Calculated properties

According to BEEF-vdW, hexagonal Sr2Pt7Ga12 (P-6) has a density of 10.15 g/cm³, an energy above competing phases of 17 meV/atom and a states at Fermi level of 0.32 per eV per atom.
According to r²SCAN+rVV10, ZnAl2GeN4 (I-42m) has a density of 4.77 g/cm³, an energy above competing phases of 9 meV/atom and a cohesive energy of 5.08 eV/atom.